Computed values

* Ti3C2O in C2/m, (010) surface, 13.6 Å film: HSE06 DOS near EF (about ±0.2 eV) 0.285 states/eV per atom
* Sc₃SeTeS in C2/c, No. 15: MS0 (remark: doubtful: it includes the strain energy of another functional's geometry) enthalpy of formation -1.55 eV atom⁻¹
* TiInAg₃Se₄ in P4̄3m, No. 215, neutral Ag-on-Ti antisite (Ag(Ti)), 36-atom simulation cell: TASK total magnetization of the cell 3 μB, maximum spin magnetic moment on a single atom 0.354 μB
* SrAgZnSi2 in I-4m2, (100) surface, 8.5 Å film: OFR2 (remark: doubtful: it includes the strain energy of another functional's geometry) surface energy γ 1.05 J/m^2
* (101̄0)-oriented tellurium trioxide surface in R3̄c, No. 167, 5.7 Å slab: r2SCAN+D4 calculated minimum direct band gap 1.405 eV
* YPtAg in Cmcm: PBEsol enthalpy of formation -0.81 eV atom⁻¹
* Ga₄Cu₃La₂Ge in P4̄m2, No. 115: LDA DOS near EF (about ±0.4 eV) 0.402 states/eV per atom
* CsC₂O₂ in C2/m, No. 12, neutral interstitial Cs (Csᵢ), 40-atom simulation cell, with respect to the elemental phases: PBEsol formation enthalpy 1.01 eV
* (100)-oriented AlZn₃Ca surface in I4mm, No. 107, 4.2 Å slab: r2SCAN+D3(BJ) DOS near EF (about ±0.2 eV) 0.551 states/eV per atom
* SrZnGa2Sn in Imm2: r2SCAN DOS near EF (about ±0.4 eV) 0.216 states/eV per atom
* ordered ScSe₀.₅S₀.₅ in R3m, No. 160: r2SCAN+rVV10 volume 18.8 Å^3/atom
* CrInCs₂I₅Cl in I4mm, No. 107: HSE06 (remark: not the ground state) enthalpy of formation -1.21 eV atom⁻¹